[PBEsol] Li2InAlS2Se2 [P1]: hole effective mass mh* harmonically averaged over directions = 0.655 m0, Voigt–Reuss–Hill shear modulus = 16.78 GPa, aggregate Young's modulus Y (VRH) = 44.09 GPa, ν_VRH = 0.314, longitudinal sound speed in the polycrystalline material = 4.218 km s⁻¹
[r2SCAN] Al1 Ga1 In3 N5 [R3m]: hole effective mass mh* harmonically averaged over directions = 0.237 m0